DFT (r2SCAN) gives the perfect screw dislocation in GaP (space group F-43m) (Burgers vector 1/2⟨110⟩, line along ⟨110⟩, core structure: shuffle set, in the middle of a six-membered ring, dipole array with cores 19 Å apart) (remark: this method missed its lab check; the lowest core is split in two, so its energy depends on the cell) an excess core energy per unit length over the most stable r2SCAN core structure of 0.087 eV/Å.